Calculated properties

Compound & System & Functional & Remark & Result \\
\hline
In atom migration along the coincidence-matched Cu(111)/TiN(111) heterointerface with Ti-terminated TiN & 4:3 coincidence cell, rotation angle 30°, TiN strained by -2.4% and -2.4% & DFT (r2SCAN) & this method missed its lab check; an idealized interface & energy difference between substitutional In and the most stable state of In there 0.00 eV; excess energy of the In_Cu–V_Cu defect complex over the most favorable In state there 0.45 eV \\
diffusion of In along the (10-11)[1-210] symmetric tilt GB in hcp Ru & - & DFT (PBEsol) & the same calculation in r2SCAN missed its lab check & energy difference between substitutional In and the most stable state of In there 0.00 eV; excess energy of the In_Ru–V_Ru defect complex over the most favorable In state there 1.42 eV \\